periclase (MgO), (Li_Mg + N_O) complex, charge +1, spin 1/2, about C1 symmetry
functional: HSE06
remark: this charge is never the stable one
sum of Li atomic spin populations: 0.00 electrons
sum of Mg atomic spin populations: 0.06 electrons
sum of N atomic spin populations: 0.72 electrons
sum of O atomic spin populations: 0.23 electrons